Computed values

[PBEsol + Kubo-Greenwood] Mo3Al in the amorphous state, melt-and-quench structure, atoms held fixed (remark: the same calculation in r2SCAN missed its lab check on glasses; a learned potential made the glass): ρ_res = 131 uOhm cm